Computed values

| Compound | Space group | Case | Method | Remark | Result |
|---|---|---|---|---|---|
| a-ZrO$_{2}$ on a-Al$_{2}$O$_{3}$ | - | O atom (bonded to 4 Zr at 2.15 to 2.68 Å; 5.1 Å from the defect's centre; 5.1 Å into the amorphous ZrO2 from the other interface) at an O vacancy (charge 0; 5.6 Å into the amorphous ZrO2 from the interface) in a stack | PBEsol ΔSCF on HSE06 geometries | atoms' shifts narrowly missed their lab check; one small model of the interface | core-level shift (CLS) of O 1s from its mean binding energy inside the pristine (defect-free) amorphous ZrO$_{2}$ -0.17 eV; oxygen 1s chemical shift excluding final-state screening, referred to the average photoemission line inside the amorphous ZrO$_{2}$ film without the defect 0.05 eV; core-hole screening part of the oxygen 1s XPS peak shift from the mean position inside the defect-free amorphous ZrO$_{2}$ layer -0.22 eV |
| amorphous In-Ga-Zn oxide (In:Ga:Zn = 1:4:1) | - | O atom (of a hydroxyl; neighbours Ga at 1.88 Å (which has 4 O), In at 2.10 Å (6 O); H at 0.974 Å; 0.97 Å from the defect) at interstitial H (charge -1; as a hydroxyl; nearest metals Ga at 2.5 Å, Ga at 2.6 Å, In at 2.8 Å, Ga at 2.8 Å and Ga at 3.6 Å) | r2SCAN ΔSCF | a learned potential made the glass; metals trap two of the electrons, and in HSE06 such forms are almost never as stable as charge +1; without the cell's charged background, about 0.2 eV higher per unit of positive charge | O 1s BE shift vs. mean O BE of the defect-free film 1.01 eV |
| amorphous In-Ga-Zn oxide (In:Ga:Zn = 2:1:3) | - | O atom (neighbours Zn at 1.96 Å (which has 4 O), Ga at 1.99 Å (5 O), Zn at 2.03 Å (4 O), Zn at 2.06 Å (4 O); 3.7 Å from the defect) at interstitial H (charge -1; as H on metal; nearest metals Zn at 1.7 Å, Zn at 1.7 Å, Zn at 2.6 Å, Zn at 2.7 Å and Zn at 3.0 Å) | HSE06 ΔSCF on r2SCAN geometries | not checked against measurements; a learned potential made the glass; usually not the lowest form at this charge; includes a lasting rearrangement of the glass; without the cell's charged background, about 0.2 eV higher per unit of positive charge | O 1s BE shift vs. mean O BE of the defect-free film -0.11 eV |
| 4H-carborundum | - | pair made of an interstitial oxygen atom and a titanium atom occupying a silicon lattice site, 4H polytype, charge 0, on the C site with 4 Si at 1.88 to 1.90 Å and the Si site with 4 C at 1.88 to 1.89 Å, atom: O with 1 C at 1.41 Å, 1 Si at 1.62 Å and 1 Ti at 1.91 Å, part of the defect | PBEsol ΔSCF on r2SCAN geometries | such values missed their lab check | ΔE$_{B}$(O 1s) relative to O_C (q = +2) -1.32 eV |
| bare Mo(110) surface | - | O atom (bonded to C; one of 2 alike) of intact adsorbed dicobalt hexacarbonyl tert-butylacetylene, θ = 0.65 nm⁻² | PBEsol ΔSCF on r2SCAN+rVV10 geometries | not checked against measurements; partly dissociated, with a bond stretched by over 18%; a charge-transfer final state, so the main line may lie higher | ΔE$_{B}$(O 1s) + Φ(adsorbate-free surface), relative to gaseous Co2(CO)6(HC≡CtBu), O bonded to C -2.18 eV |
| monoclinic hafnium(IV) oxide | - | pair made of a tin atom occupying a hafnium lattice site and a carbon atom occupying an oxygen lattice site, charge +2, on the O site with 3 Hf at 2.04 to 2.14 Å, atom: O with 1 C at 1.44 Å and 2 Hf at 2.16 to 2.17 Å, 1.4 Å from the defect | HSE06 ΔSCF on r2SCAN geometries | such values missed their lab check | oxygen 1s core-electron binding energy minus its value at the same site in the defect-free lattice 1.85 eV; O 1s core-level shift with respect to the site-averaged pristine bulk value 1.59 eV |
| In-Zn-O in the amorphous phase (In:Zn at. ratio 5:1) | - | O atom (of a hydroxyl; neighbours In at 2.22 Å (which has 6 O), In at 2.29 Å (5 O), In at 2.40 Å (6 O); H at 0.972 Å; 0.97 Å from the defect) at interstitial H (charge -1; as a hydroxyl; nearest metals Zn at 2.6 Å, In at 2.6 Å, In at 2.7 Å, In at 2.8 Å and In at 2.8 Å) | LAK ΔSCF on r2SCAN geometries | a learned potential made the glass; it may ionize in a larger cell; metals trap two of the electrons, and in HSE06 such forms are almost never as stable as charge +1; includes a lasting rearrangement of the glass; without the cell's charged background, about 0.2 eV higher per unit of positive charge | O 1s BE shift vs. mean O BE of the defect-free film 1.40 eV |
| amorphous HfO2 on amorphous InGa3Zn2O8 | - | O atom (bonded to 1 H at 1.00 Å, 1 Ga at 1.87 Å and 1 In at 2.13 Å; bonded to the added H; 2.5 Å into the amorphous InGa3Zn2O8 from the interface) at a Ga vacancy with added H (charge -2; 3.0 Å into the amorphous InGa3Zn2O8 from the interface) in a stack | PBEsol ΔSCF on HSE06 geometries | atoms' shifts narrowly missed their lab check; one small model of the interface; includes a wider rearrangement of the stack; an unsure alignment | core-level shift (CLS) of O 1s from its mean binding energy inside the pristine (defect-free) amorphous InGa$_{3}$Zn$_{2}$O$_{8}$ 0.68 eV; oxygen 1s chemical shift excluding final-state screening, referred to the average photoemission line inside the amorphous InGa$_{3}$Zn$_{2}$O$_{8}$ film without the defect 0.12 eV; core-hole screening part of the oxygen 1s XPS peak shift from the mean position inside the defect-free amorphous InGa$_{3}$Zn$_{2}$O$_{8}$ layer 0.56 eV |
| hafnium zirconate (HfZrO$_{4}$) | Pc | pair made of a vacant oxygen site and a strontium atom occupying a hafnium lattice site, polar orthorhombic phase, Hf and Zr in alternate (001) planes, charge 0, on the O site with 2 Hf at 2.04 to 2.13 Å and 1 Zr at 2.17 Å, atom: O with 2 Zr at 2.09 to 2.21 Å, 1 Hf at 2.12 Å and 1 Sr at 2.51 Å, 2.5 Å from the defect | r2SCAN ΔSCF | such values missed their lab check | oxygen 1s core-electron binding energy minus its value at the same site in the defect-free lattice -0.58 eV; O 1s core-level shift with respect to the site-averaged pristine bulk value -0.35 eV; initial-state contribution to the O 1s core-level shift relative to the same site in the perfect crystal -0.56 eV; screening contribution to the O 1s binding-energy shift with respect to the corresponding site in the pristine crystal -0.02 eV |
| a-Al$_{2}$O$_{3}$ on a-In$_{3}$GaZn$_{2}$O$_{8}$ | - | O atom (bonded to 1 Zn at 1.98 Å and 3 In at 2.11 to 2.34 Å; 4.7 Å from the defect's centre; 2.4 Å into the amorphous In3GaZn2O8 from the interface) at an O vacancy (charge 0; 5.2 Å into the amorphous In3GaZn2O8 from the interface) in a stack | HSE06 ΔSCF | atoms' shifts narrowly missed their lab check; one small model of the interface | core-level shift (CLS) of O 1s from its mean binding energy inside the pristine (defect-free) amorphous In$_{3}$GaZn$_{2}$O$_{8}$ 0.12 eV |
| amorphous InGaZnO_x (In/Ga/Zn molar ratio 1/3/6) | - | O atom (of a hydroxyl; neighbours Ga at 1.93 Å (which has 4 O), Ga at 1.98 Å (4 O); H at 0.975 Å; 0.98 Å from the defect) at interstitial H (charge +1; as a hydroxyl; nearest metals Ga at 2.4 Å, Ga at 2.5 Å, Zn at 2.8 Å, In at 3.4 Å and Zn at 3.5 Å) | r2SCAN ΔSCF | a learned potential made the glass; without the cell's charged background, about 0.2 eV higher per unit of positive charge | O 1s BE shift vs. mean O BE of the defect-free film 2.57 eV |
| pristine hexagonal La$_{2}$O$_{3}$(0001) | - | surface O atom (bonded to 3 La, and to Si of the adsorbate; 0.6 Å above the adsorbate-free surface's top heavy atom) beside reacted SiHCl3 (split into Cl2HSi (on La and O) and Cl (on La)), θ = 0.83 nm⁻² | r2SCAN ΔSCF on r2SCAN+rVV10 geometries | its lab check passed, but had no case like this; the substrate's O line converged slowly; other products may be lower; a little less sure, as it converged slowly | E$_{B}$(O 1s) − E$_{B}$(substrate O 1s) 2.62 eV; ΔBE_final(O 1s) vs. substrate peak 0.98 eV |